Simulation summary

Task: estimate the DFT (PBEsol) result for the solute Ag on the (110) surface of Mo (Im-3m) (unreconstructed, with the step along [1-11], on the vicinal (5 4 -1) surface with terraces 11.5 Å wide, one Ag per 8.1 Å of step, with Ag as an adatom on the terrace) (remark: converged only to about 0.04 eV).
Answer: ΔΦ relative to the clean surface -0.23 eV

Task: estimate the DFT (PBEsol) result for adsorbed atomic H on the (0001) surface of Ru (P63/mmc) (unreconstructed, with the A step (close-packed, with a square microfacet), on the vicinal (01-19) surface with terraces 10.5 Å wide on average, between A and B steps in turn, one H per 8.1 Å of step, with H at the step, in an fcc hollow, bonded to 1 Ru of the step's edge and 2 Ru of the terrace) (remark: converged only to about 0.04 eV).
Answer: ΔΦ relative to the clean surface 0.00 eV

Q: What does DFT (PBEsol) give for molybdenum as a solute on the (111) face of Cu (Fm-3m) (unreconstructed, with the A step (close-packed, with a square microfacet), on the vicinal (557) surface with terraces 12.4 Å wide, one Mo per 7.6 Å of step, with Mo attached to the step as an adatom) (remark: converged only to about 0.04 eV)?
A: The ΔΦ relative to the clean surface is -0.25 eV.